Calculated properties

CrIr (space group Cmmm), (100)-oriented surface, 11.4-Å-thick slab
functional: BEEF-vdW
remark: doubtful
density of states within about 0.2 eV of the Fermi level: 1.091 states/eV per atom
spin polarisation near the Fermi level: 10.56 %
largest spin moment on one atom: 2.764 μB

Pt₂CuAl (space group Pmmm)
functional: optB88-vdW
volume: 14.2 Å³/atom

Cd₃HgSeTe₃ (space group P3m1), phosphorus on the tellurium site (PTe) (next to 4 Cd), sublattice concentration 1/12
functional: r²SCAN
lattice constant a: 4.516 Å
lattice constant c: 14.91 Å
mean distance from the doped site to its 4 nearest neighbours: 2.507 Å
change in volume per atom: -2.407 %

HfNb₄C₃ (space group P6₃/mmc), nitrogen on the carbon site (NC) (site 2 of 2), with 5.56% nitrogen
functional: r²SCAN
density of states within about 0.4 eV of the Fermi level: 0.545 states/eV per atom